Task: estimate the HSE03 result for the (10-10) face of hexagonal CdCuGd in P-62m (6.4 Å thick layer).
Answer: density of states within about 0.2 eV of the Fermi level 0.745 states/eV per atom, spin polarisation near the Fermi level 31.61 % and largest spin moment on one atom 7.441 μB

Task: estimate the HISS+SOC result for orthorhombic HfSi2Ta3 in Fmm2.
Answer: density of states within about 0.2 eV of the Fermi level 0.397 states/eV per atom

Task: estimate the TM result for the (001) face of orthorhombic SiTiW in Pnma (8.0 Å thick layer).
Answer: density of states within about 0.2 eV of the Fermi level 0.590 states/eV per atom

Task: estimate the PBEsol result for the (10-10) face of hexagonal Be2Ru in P6_3/mmc (7.5 Å thick layer).
Answer: density of states within about 0.2 eV of the Fermi level 0.723 states/eV per atom

Task: estimate the PBEsol result for the (100) face of tetragonal Al3Co4Ta in I4/mmm (4.1 Å thick layer).
Answer: density of states within about 0.2 eV of the Fermi level 0.954 states/eV per atom and largest spin moment on one atom 0.000 μB

Task: estimate the LDA result for a thin film exposing the (100) face of AlCaPt (~7 Å thick).
Answer: density of states within about 0.2 eV of the Fermi level 0.694 states/eV per atom

Q: What does HSE06 give for the (11-20) face of rhombohedral CaGaRhSr in R3m (8.5 Å thick layer) (remark: doubtful)?
A: The density of states within about 0.2 eV of the Fermi level is 0.505 states/eV per atom.

Task: estimate the GAM result for ScZrSnC in P63mc.
Answer: density of states within about 0.2 eV of the Fermi level 0.296 states/eV per atom

Q: What does HISS give for the (101) face of tetragonal Al2CuSc3 in P4/mmm (6.1 Å thick layer)?
A: The density of states within about 0.2 eV of the Fermi level is 0.578 states/eV per atom.

Q: What does PBEsol give for the (110) face of cubic CoPtSi in F-43m (9.6 Å thick layer)?
A: The density of states within about 0.2 eV of the Fermi level is 0.759 states/eV per atom.

Task: estimate the LDA result for a 2D slab of monoclinic CoPtSe4 in C2/m (number of layers: 2).
Answer: density of states within about 0.2 eV of the Fermi level 0.720 states/eV per atom

Q: What does PBEsol give for the (101) face of tetragonal AgLa2Ni2 in P4/mbm (10.1 Å thick layer)?
A: The density of states within about 0.2 eV of the Fermi level is 0.759 states/eV per atom.

Q: What does r2SCAN give for a thin film exposing the (110) face of Ag2RuSc3 (~9 Å thick, indexed on the ordered crystal's axes, outermost Ag replaced by Cd)?
A: The density of states within about 0.2 eV of the Fermi level is 0.793 states/eV per atom.

Q: What does r2SCAN give for the (11-20) face of hexagonal BaGa5 in P6/mmm (9.1 Å thick layer) (remark: doubtful)?
A: The density of states within about 0.2 eV of the Fermi level is 0.418 states/eV per atom.

Task: estimate the PBEsol result for the (100) face of tetragonal AsCuFSr in P4/nmm (10.2 Å thick layer).
Answer: density of states within about 0.2 eV of the Fermi level 0.318 states/eV per atom

Task: estimate the HSE06 result for the (110) surface of FeCuO in P4/nmm (8.0 Å film) (remark: not the ground state).
Answer: density of states within about 0.2 eV of the Fermi level 0.098 states/eV per atom, spin polarisation near the Fermi level 33.92 % and largest spin moment on one atom 3.723 μB

Task: estimate the r2SCAN result for the (311) surface of L12 MnNi3 in Pm-3m (4.2 Å film).
Answer: density of states within about 0.2 eV of the Fermi level 0.780 states/eV per atom, spin polarisation near the Fermi level -60.28 % and largest spin moment on one atom 4.055 μB

Task: estimate the HSE06+D3(BJ) result for a 2D slab of monoclinic Hf3Se8Ta in P2/m (1-layer).
Answer: density of states within about 0.2 eV of the Fermi level 0.242 states/eV per atom

Q: What does PBEsol give for the (001) face of tetragonal Co8Ir in I4/mmm (7.0 Å thick layer)?
A: The density of states within about 0.2 eV of the Fermi level is 1.324 states/eV per atom, the spin polarisation near the Fermi level is -50.68 % and the largest spin moment on one atom is 1.841 μB.

Task: estimate the HISS result for the (001) face of monoclinic Co2Fe in C2/m (15.8 Å thick layer).
Answer: density of states within about 0.2 eV of the Fermi level 0.222 states/eV per atom, spin polarisation near the Fermi level -1.15 % and largest spin moment on one atom 3.246 μB

Task: estimate the PBEsol+SOC result for hexagonal AgErSi in P-62m.
Answer: density of states within about 0.2 eV of the Fermi level 2.298 states/eV per atom, largest spin moment on one atom 2.442 μB and largest orbital moment on one atom, in size 3.744 μB

Task: estimate the HSE06 result for a thin film exposing the (100) face of MgSbZr (~11 Å thick, indexed on the ordered crystal's axes, outermost Mg replaced by In).
Answer: density of states within about 0.2 eV of the Fermi level 0.403 states/eV per atom

Task: estimate the r2SCAN result for a thin film exposing the (010) face of Co2IrW (thickness ≈ 9 Å, indexed as {10-10} in the underlying hexagonal cell).
Answer: density of states within about 0.2 eV of the Fermi level 0.587 states/eV per atom, spin polarisation near the Fermi level -4.04 % and largest spin moment on one atom 1.281 μB

Q: What does HISS give for the (100) face of monoclinic AgIn in P2_1/m (6.5 Å thick layer) (remark: doubtful)?
A: The density of states within about 0.2 eV of the Fermi level is 0.436 states/eV per atom.

Task: estimate the mBEEF result for a 2D slab of orthorhombic Te2W (1-layer).
Answer: density of states within about 0.2 eV of the Fermi level 0.142 states/eV per atom

Q: What does N12 give for the (10-10) face of hexagonal Ga3RhSn2Y3 in P-62m (12.4 Å thick layer)?
A: The density of states within about 0.2 eV of the Fermi level is 0.483 states/eV per atom.

Task: estimate the HSE06 result for the (110) face of cubic AlMo2Ti in F-43m (4.4 Å thick layer).
Answer: density of states within about 0.2 eV of the Fermi level 0.842 states/eV per atom

Task: estimate the r2SCAN result for a (001) film of Ti2As (about 14 Å thick, with V for the outermost Ti).
Answer: density of states within about 0.2 eV of the Fermi level 0.734 states/eV per atom

Q: What does r2SCAN give for WN in Pm-3m?
A: The density of states within about 0.2 eV of the Fermi level is 0.257 states/eV per atom.

Task: estimate the WC result for Mg6Pt2Ag in P-3m1.
Answer: density of states within about 0.2 eV of the Fermi level 0.350 states/eV per atom

Task: estimate the PBEsol result for the (100) surface of La2Pd2Sn in P4/mbm (3.9 Å film) (remark: doubtful).
Answer: density of states within about 0.2 eV of the Fermi level 1.033 states/eV per atom

Q: What does PBEsol give for the (110) face of tetragonal RhTa4 in I4/m (10.1 Å thick layer)?
A: The density of states within about 0.2 eV of the Fermi level is 1.284 states/eV per atom.